1. ScZrGe₂ (Amm2): r²SCAN plasma frequency 3.31 eV, rms Fermi velocity 4.69 ×10⁵ m/s, resistivity times mean free path 21.6 ×10⁻¹⁶ Ω m², lowest plasma frequency 2.23 eV, highest plasma frequency 4.42 eV, resistivity times mean free path along best axis 12.1 ×10⁻¹⁶ Ω m²